First-principles data

cubic ordered Mg$_{0.75}$Cd$_{0.25}$Te in P-43m, Cl$_\text{i}$ center, ordered compound, μ$_{i}$ set to the pure elements; HSE06 hybrid DFT (remark: a lower state may be missing; the guest may have taken a host atom's site; not checked against measurements); formation energy in the +1 charge state with the Fermi level at the valence band maximum: -0.98 eV
tetragonal ordered Mg$_{0.5}$Zn$_{0.5}$Se in P-4m2, Cr$_\text{i}$ center, chemically ordered alloy, growth conditions giving the lowest formation energy, Δμ(Cr) = 0 eV with respect to elemental Cr; r²SCAN+rVV10 with HSE06 band edges (remark: a lower state may be missing; not checked against measurements); formation energy in the +2 charge state with the Fermi level at the valence band maximum: -0.83 eV; formation energy in the +1 charge state with the Fermi level at the valence band maximum: -0.03 eV; formation energy in the 0 charge state with the Fermi level at the valence band maximum: 2.83 eV; E$_{form}$ (E$_{F}$ at midgap): 1.44 eV